{"formula": "gas-phase reaction Ir(MeCp)(CO)2 → Ir(MeCp)(CO) + CO", "xc": "a collision-limit estimate on ωB97M(2)//PBE0-D3(BJ)", "remark": "not checked against measurements; a ground state's spin is unsure", "log10 of an upper bound on the high-pressure rate constant in s⁻¹ (200 °C)": -13.9, "log10 of an upper bound on the high-pressure rate constant in s⁻¹ (300 °C)": -8.2, "log10 of an upper bound on the high-pressure rate constant in s⁻¹ (400 °C)": -4.2}
{"formula": "gas-phase dissociative ionization e⁻ + SiH2(NEtMe) → SiH2⁺ + NEtMe + 2 e⁻", "xc": "ωB97M-V//ωB97X-D3(BJ)", "remark": "not checked against measurements", "thermochemical threshold energy at 0 K [eV]": 11.86}
{"formula": "gas-phase dissociative ionization e⁻ + SnHEt2 → SnHEt + C2H5⁺ + 2 e⁻", "xc": "CCSD(T)//ωB97X-D3(BJ)", "remark": "not checked against measurements", "thermochemical threshold energy at 0 K [eV]": 9.64}
{"formula": "gaseous InH(OiPr)⁻", "case": "singlet, anion of: hydrido(isopropoxo)indium", "xc": "ωB97X-D3(BJ)", "Hirshfeld charge on the In atom [e]": -0.15, "Hirshfeld charge on the lone H on the central In [e]": -0.28, "Hirshfeld charge on the isopropoxo ligand [e]": -0.57}
{"formula": "gaseous CoCp", "case": "name: (cyclopentadienyl)cobalt", "xc": "ωB97M-V without VV10//ωB97X-D3(BJ)", "remark": "not checked against measurements", "mean static electronic polarizability [Å³]": 11.5}
{"formula": "acid attack by H3O⁺ on the phosphosilicate glass (PSG) model cluster Si(OH)3-OPO(OH)2 in water with hydrolysis of the Si–O bond", "case": "3 further explicit waters, etchant at 1 mol/L, associative path", "xc": "LC-ωPBE-D3(BJ)/SMD//B3LYP-D4", "remark": "this method missed its lab check; in ωB97M-V/SMD it lies below a neighboring minimum, so is no barrier from that side; probably too high, as the hydronium must stay beside the bond", "Gibbs energy of the first transition state relative to the separated reactants (Si-O forms, 25 °C) [kJ/mol]": 43.5, "Gibbs energy of the second transition state relative to the separated reactants (H transfer, 25 °C) [kJ/mol]": 49.7, "Gibbs energy of the third transition state relative to the separated reactants (Si-O breaks, 25 °C) [kJ/mol]": 57.0}
{"formula": "CH3CH(CH2)CH3 group transfer from adsorbed Al(CH3CH(CH2)CH3)I2 to the Al-terminated Al3Ti(110) surface leaving adsorbed AlI2", "xc": "harmonic transition-state theory on r2SCAN+rVV10//rev-vdW-DF2", "remark": "the same calculation in rev-vdW-DF2 missed its lab check on barriers; an adsorbate has partly split", "log10 of the forward rate constant in s⁻¹ (200 °C)": 8.3, "log10 of the forward rate constant in s⁻¹ (300 °C)": 9.0, "log10 of the forward rate constant in s⁻¹ (400 °C)": 9.5}
{"formula": "nitrogen incorporated in place of oxygen in a low-density amorphous InGaZnO4 network (mass density 5.24 g/cm³)", "case": "at an O site originally bonded to Zn at 1.86 Å, Zn at 1.89 Å, In at 2.05 Å, Fermi level at the conduction band minimum, against ½N2 and ½O2", "xc": "HSE06 hybrid DFT", "remark": "a learned potential made the glass; not checked against measurements, and a related check on crystals missed; a single hole may be bound too weakly; one site in one model", "formation energy (charge 0) [eV]": 4.34}
{"formula": "aluminum (Al)", "sg": "No. 225", "case": "randomly located nitrogen interstitial defects (N_i), 12.0 per 100 lattice sites", "xc": "r2SCAN on PBEsol geometries", "rough share of the projected density of states at the Fermi level (on Al) [%]": 86, "rough share of the projected density of states at the Fermi level (on N) [%]": 14}
{"formula": "the aqueous conversion of [Zr(HPO4)(OH)3(H2O)2]⁻ (distorted octahedral, singlet, ligand bound by 1 phosphoryl O, protonated at phosphoryl O) to [Zr(H2PO4)(OH)4(H2O)]⁻ (octahedral, singlet, ligand bound by 1 phosphoryl O, protonated at phosphoryl O ×2)", "case": "balanced by liquid water; ligand, in any protonation state: phosphate", "xc": "LC-ωPBE-D3(BJ)/SMD//B3LYP-D4 with no outer waters", "remark": "not checked against measurements", "standard Gibbs energy change at 25 °C [kJ/mol]": 9.6}
{"formula": "2H-aluminum nitride", "case": "C-for-Al substitution, charge 0, spin 1/2, about Cs symmetry, nucleus: Al with 4 N at 1.87 to 1.94 Å, 2.76 Å from the atom with the most spin, mean of 2 alike", "xc": "DD-PBE0 on HSE06 geometries", "net spin on the atom (in its Voronoi cell) [electrons]": 0.011}
{"formula": "anatase TiO2:Sc,Sb (4 Sc and 4 Sb at Ti sites, 8-formula-unit cell)", "case": "lowest arrangement found, stress-free, space group I-4m2, the ideal anatase cell's axes a ≤ b", "xc": "DFT-LDA", "remark": "the same calculation in PBEsol on the r2SCAN+rVV10 structure missed its lab check", "optical permittivity along a": 4.15, "optical permittivity along b": 4.15, "optical permittivity along c": 4.09}
{"formula": "4H-silicon carbide", "case": "interstitial H atom, net spin 0 μB at charge +1 and 1 μB at charge 0", "xc": "r2SCAN meta-GGA", "remark": "one charge is never the lowest (negative U)", "mass-weighted displacement ΔQ between the charge states (+1/0) [amu^½ Å]": 1.72, "largest displacement of an atom between the charge states (+1/0) [Å]": 1.22}
{"formula": "isolated neutral Br–Ir atom pair", "case": "lowest electronic state found, relative to the separate atoms", "xc": "scalar-relativistic LDA", "remark": "not checked against measurements", "interaction energy (0.8 Å apart) [eV]": 557.2, "interaction energy (0.9 Å apart) [eV]": 342.1, "interaction energy (1 Å apart) [eV]": 211.7}
{"formula": "aqueous equilibrium [Bi(H2O)8]³⁺ + C2H4O7P2⁴⁻ ⇌ [Bi(C2H5O7P2)(OH)(H2O)4]⁻ + 3 H2O", "case": "ligand, in any protonation state: 1-hydroxyethane-1,1-diphosphonate", "xc": "ωB97M-V/SMD//B3LYP-D4 with 12 explicit outer waters", "remark": "this method missed its lab check; the method's mean absolute error on like measurements is 1.8 log units", "log10 of the binding constant at 25 °C": 22.1, "standard Gibbs energy of reaction at 25 °C [kJ/mol]": -125.9}
{"formula": "the gas-phase reaction InF → In + F", "xc": "a collision-limit estimate on ωB97M-V//PBE0-D3(BJ)", "remark": "not checked against measurements; spin-orbit coupling is treated only roughly", "log10 of an upper bound on the high-pressure rate constant in s⁻¹ (200 °C)": -42.3, "log10 of an upper bound on the high-pressure rate constant in s⁻¹ (300 °C)": -32.3, "log10 of an upper bound on the high-pressure rate constant in s⁻¹ (400 °C)": -25.3}
{"formula": "the reaction CH3C* → CH3* + C* on Si-terminated C49-TiSi2(021) (axes a < c < b)", "xc": "rev-vdW-DF2", "C-C distance in the transition state (breaking bond) [Å]": 2.10, "magnitude of the transition state's imaginary frequency (rigid slab) [cm-1]": 486, "net Bader charge on the adsorbate in the transition state [e]": -2.16, "zero-point correction to the forward barrier [eV]": -0.08}
{"formula": "amorphous mixed oxide of indium, gallium and zinc in the atomic proportions 2:1:1", "case": "O atom (neighbours Ga at 1.82 Å (which has 4 O), Zn at 1.99 Å (4 O), In at 2.09 Å (5 O); 2.85 Å from the defect) at an O vacancy (charge +2; the missing O was bonded to 2 In and 1 Ga; nearest metals In at 2.2 Å, Ga at 2.9 Å, Zn at 3.2 Å, In at 3.4 Å and Ga at 3.8 Å)", "xc": "LAK ΔSCF on r2SCAN geometries", "remark": "not checked against measurements; a learned potential made the glass; without the cell's charged background, about 0.2 eV higher per unit of positive charge", "core-level O 1s binding-energy shift (relative to its element's mean in the defect-free film) [eV]": 0.27}
{"formula": "wurtzite GaN", "sg": "P63mc", "case": "Ga on N's site, net spin 0 μB at charge +4 and 1 μB at charge +3", "xc": "DD-r2SCAN + one-dimensional multiphonon theory with HSE06 coupling", "remark": "one charge is never the lowest (negative U); other routes probably dominate; the repulsion is overstated; depends on where the coupling is taken; such values missed their lab check badly, and real capture can be far faster", "direct multiphonon capture cross-section at 300 K (hole capture at charge +3) [cm²]": 3.7e-23}
{"formula": "dimerized Si(100) (2×1) with a monolayer of H, one on each dimer atom", "case": "I atom (in H2ISi; bonded to Si) of the adsorbed product of the step Si-H* + SiH2I2 → Si-SiH2I* + HI, coverage 0.85 per nm²", "xc": "PBEsol ΔSCF on r2SCAN+rVV10 geometries", "remark": "not checked against measurements; the product may have lower forms", "core-level I 3d5/2 binding-energy shift (relative to I bonded to Si in gaseous SiH2I2) [eV]": -1.87}
{"formula": "a stack of pseudomorphic In0.5Al0.5As on In0.5Ga0.5As(001)", "case": "interface 1", "xc": "HSE06 hybrid DFT", "remark": "the alloy is an ordered stand-in; not checked against measurements", "conduction band offset (CBM of In0.5Al0.5As less that of In0.5Ga0.5As) [eV]": 0.60}
{"formula": "isolated neutral Be–Ni atom pair", "case": "lowest electronic state found, the interaction energy over the bare nuclei's repulsion", "xc": "scalar-relativistic r2SCAN", "remark": "not checked against measurements", "screening function (0.1 Å apart)": 0.498, "screening function (0.125 Å apart)": 0.434, "screening function (0.15 Å apart)": 0.381, "screening function (0.2 Å apart)": 0.291, "screening function (0.25 Å apart)": 0.223, "screening function (0.3 Å apart)": 0.174}
{"formula": "gaseous VO", "case": "name: vanadium monoxide", "xc": "r2SCAN-D4//ωB97X-D3(BJ)", "remark": "the doublet is spin-contaminated, so the true gap may differ much", "electronic energy of the doublet relative to the quartet [eV]": 0.92}
{"formula": "the gas-phase dissociation InH(OMe)2 → InH(OMe) + OCH3", "xc": "PBE0-D3(BJ)//ωB97X-D3(BJ)", "remark": "not checked against measurements", "bond dissociation energy at 0 K [eV]": 2.89}
{"formula": "non-crystalline Si3N4 with 4.3 surface NH2 and 4.3 surface NH per square nanometer", "case": "reaction N-[C4H8O]* + Hf(NEtMe)4 → N-Hf(NEtMe)3* + [C4H8O]NEtMe* (Hf(NEtMe)4 = tetrakis(ethylmethylamido)hafnium) at a full inhibitor layer of butanal (bound by butanal → C4H8O*; 0.9 per nm²), 1.16 nm² cell", "xc": "r2SCAN+rVV10", "remark": "an unconfirmed saddle; one patch of a glass that a learned potential made; the slab has a lower form", "Bader charge of the reacting C atom at the transition state [e]": 0.83, "Bader charge of the reacting Hf atom at the transition state [e]": 2.50}
{"formula": "one Ni atom on free-standing pristine monolayer 1T-PtSe2", "xc": "r2SCAN+rVV10", "remark": "this method missed its lab check", "binding energy (at its deepest site, against the free atom, positive if bound) [eV]": 2.69, "energy relative to bulk Ni (at its deepest site) [eV]": 2.15}
{"formula": "P42/nmc tetragonal ZrO2, Yb on 18.8% of cation sites, compensating O vacancies on 4.69% of O sites", "case": "stress-free, one quasi-random Zr26Yb6O61 cell", "xc": "r2SCAN meta-GGA", "remark": "not checked against measurements; the tetragonal cell has distorted in this method; nearer to cubic than to tetragonal", "shortest edge of the pseudocubic cell [Å]": 5.143, "middle edge of the pseudocubic cell [Å]": 5.147, "longest edge of the pseudocubic cell [Å]": 5.152}
{"formula": "encounter complex in the gas-phase protolytic reaction of RhCl3 with CH3OH yielding Rh(CH3O)Cl2 and HCl", "case": "singlet", "xc": "ωB97M-V//ωB97X-D3(BJ)", "remark": "not checked against measurements; a ground state's spin is unsure", "enthalpy at 298 K relative to the separated reactants [kJ/mol]": -108.2}
{"formula": "titanium monosilicide (TiSi)", "sg": "No. 62", "case": "Ti_Si–V_Si defect complex", "xc": "r2SCAN meta-GGA", "remark": "this method missed its lab check on diffusion in compounds; uses lower magnetic states in which it wasn't relaxed", "effective formation energy (stoichiometric crystal at 300 °C) [eV]": 4.82}
{"formula": "reaction 5/6 TaSi2(s) + Ta(CH3)3Cl2(g) → 7/6 SiC(s) + 11/6 TaC(s) + 1/2 SiCl4(g) + 9/2 H2(g)", "xc": "RPBE//rev-vdW-DF2", "remark": "this method missed its lab check, putting depositions too far uphill", "electronic reaction energy [eV]": 0.03, "reaction free energy with each gas at 1 bar (200 °C) [eV]": -2.59, "reaction free energy with each gas at 1 bar (300 °C) [eV]": -2.97, "reaction free energy with each gas at 1 bar (400 °C) [eV]": -3.35}
{"formula": "antimony adatom on free-standing single-layer 1T-PtSe2", "xc": "HSE06 hybrid DFT", "remark": "such sites, shapes and spins missed their lab check", "height of the Sb atom above the sheet's outer atomic plane (charge 0) [Å]": 1.29, "Bader charge of the Sb atom (charge 0) [e]": 0.66, "net spin moment (charge -1) [μB]": 0.0, "distance from the Sb atom to its nearest neighbour, Se (charge -1) [Å]": 2.47, "Bader charge of the Sb atom (charge -1) [e]": 0.80}
{"formula": "bare Pt(111) surface", "case": "surface Pt atom (bonded to 9 Pt, and to Cl of the adsorbate; level with the adsorbate-free surface's top heavy atom; one of 6 alike) beside the adsorbed product of the step MoO2Cl* → MoO2* + Cl* (earlier: MoO2Cl2 dissociates at its bond to Cl), coverage 0.94 per nm²", "xc": "PBEsol ΔSCF on r2SCAN+rVV10 geometries", "remark": "its lab check passed, but had no case like this; the program warned about the relaxation's electronic state; the product may have lower forms", "core-level Pt 4f7/2 binding energy (from the Fermi level, calibrated to one measured line) [eV]": 70.99, "core-level Pt 4f7/2 binding-energy shift (relative to the substrate's own line) [eV]": -0.08}